Compound  Functional  Remark  Result
CoRu electrode on a-ZrO2  r²SCAN  a learned potential made the glass  vacuum work function of the electrode cleaved from the insulator 4.47 eV; unrelaxed Wad 2.01 J m⁻²
Tc3Ni on amorphous Al2O3  r²SCAN  a learned potential made the glass  vacuum work function of the electrode cleaved from the insulator 4.29 eV; unrelaxed Wad 2.16 J m⁻²
Sn on amorphous HfO2  r²SCAN  a learned potential made the glass  vacuum work function of the electrode cleaved from the insulator 4.23 eV; unrelaxed Wad 0.501 J m⁻²
Sr3Ta on amorphous Al2O3  r²SCAN  a learned potential made the glass  vacuum work function of the electrode cleaved from the insulator 2.55 eV
GaSi on amorphous Al2O3  r²SCAN  a learned potential made the glass  vacuum work function of the electrode cleaved from the insulator 4.32 eV; unrelaxed Wad 1.20 J m⁻²
Rh electrode on a-ZrO2  r²SCAN  a learned potential made the glass  vacuum work function of the electrode cleaved from the insulator 4.78 eV; unrelaxed Wad 1.79 J m⁻²
ScZr on amorphous Al2O3  r²SCAN  a learned potential made the glass  vacuum work function of the electrode cleaved from the insulator 3.13 eV; unrelaxed Wad 4.02 J m⁻²
HfRu electrode on a-Al2O3  r²SCAN  a learned potential made the glass  vacuum work function of the electrode cleaved from the insulator 3.51 eV; unrelaxed Wad 2.84 J m⁻²